{"compound": "Nb8Te3S", "space_group": "I4mm", "method": "HSE12s", "theoretical Eg [eV]": 0.00}